First-principles data

Sc2BiTe (R3m) by r2SCAN meta-GGA → density of states within about 0.4 eV of the Fermi level 0.592 states/eV per atom
Ti4NbMo3C4 (R3m), neutral antisite molybdenum on the titanium sublattice (site 1 of 2), simulation box of 24 atoms by r2SCAN+D3(BJ)-ATM → density of states within about 0.4 eV of the Fermi level 0.738 states/eV per atom
Mg4YAu5 (P4/mmm), aluminum atom occupying a magnesium lattice site (next to 8 Au and 6 Mg), substitution level 1/16 by GGA-PBEsol → density of states within about 0.4 eV of the Fermi level 0.380 states/eV per atom
Sc3Zn2Ga (P-3m1), neutral antisite zinc on the gallium sublattice, vs. pure elements, 36 atoms/cell by HSE06 hybrid DFT (remark: doubtful: it includes the strain energy of another functional's geometry) → defect formation energy 0.64 eV
iron disilicide (Cmce), zinc atom occupying a silicon lattice site (site 1 of 2), substitution level 1/16 by GGA-PBEsol (remark: doubtful) → net spin moment of the cell 0.449 μB, largest spin moment on one atom 0.233 μB
TiCrC (R3m), neutral Cr vacancy, 36-atom cell, from the pure elements by r2SCAN+rVV10 → defect formation energy 2.03 eV
AgAl2Te4 (P-42m), neutral Ag vacancy, 28-atom cell, from the pure elements by PET-OMAD-S (machine-learned potential) → defect formation energy 0.00 eV
magnesium cyanamide (Pnma) by r2SCAN+rVV10 → calculated band gap 4.89 eV
In2Al (010) (Fddd), 9.7 Å thick film by HSE06 hybrid DFT (remark: doubtful: it includes the strain energy of another functional's geometry) → surface energy 0.51 J/m2
TaNiAl2 (P4/mmm), (110) surface, 10.0 Å film by HSE03+SOC → work function 4.41 eV
ordered Mg0.25Cd0.75Po (I-42m), indium atom occupying a magnesium lattice site, substitution level 1/4 by HSE06 hybrid DFT (remark: doubtful) → net spin moment of the cell 1 μB
silicon phosphide (R-3m), two-dimensional structure, N = 2 layers by mTASK → ionization energy 5.67 eV
MgZn3C4N8 (C2) by PET-OMat-S (machine-learned potential) → energy of formation -0.27 eV/atom
silver aluminium sulfide (P3m1), lithium atom occupying a silver lattice site, substitution level 1/9 by GGA-PBEsol → substitution energy -2.09 eV
FrNa2AsS4 (100) (I-42m), 3.6 Å thick film by HISS → ionization energy 6.41 eV
TiNiSi-type MnCoGe (001), 10.5 Å thick film by HSE06 hybrid DFT → density of states within about 0.2 eV of the Fermi level 0.295 states/eV per atom, spin polarisation near the Fermi level 21.20 %, largest spin moment on one atom 3.922 μB
Hf4RhZn (P4/mmm), niobium atom occupying a hafnium lattice site (13-fold site), substitution level 1/16 by GGA-PBEsol → density of states within about 0.4 eV of the Fermi level 0.657 states/eV per atom
AgCu5 (Amm2) by GGA-PBEsol → volume 12.3 Å³/atom
Ti2Ta3Ge3 (P63/mcm), neutral Ti-on-Ta antisite, 32-atom cell by r2SCAN meta-GGA (remark: doubtful: the cells may differ in a second way, such as a distortion that only some of them made, so their differences needn't come from the stated change) → density of states within about 0.4 eV of the Fermi level 0.630 states/eV per atom
Mo2V2S7Se (P1), bismuth atom occupying a molybdenum lattice site (next to 5 S and 1 Se), substitution level 1/4 by rVV10 → density of states within about 0.4 eV of the Fermi level 0.562 states/eV per atom
KScSe2 (R-3m), (11-20) surface, 5.9 Å film by GGA-PBEsol → ionization energy 4.32 eV
Hf4S3Se4Te (Pm), neutral sulfur vacancy (site 2 of 3), simulation box of 24 atoms by GGA-PBEsol (remark: doubtful: the moment doesn't fit the electron count, so bands are partly filled on this k-mesh) → calculated gap between filled and empty levels 0.000 eV
manganese aluminum (Pm-3m) by PBEsol+DMFT → largest lasting moment of a d shell in the paramagnet 2.500 μB, largest instantaneous moment of a d shell 2.923 μB
Hf2TaGe2 (P4/mbm), (101) surface, 9.8 Å film by GAM → work function 3.75 eV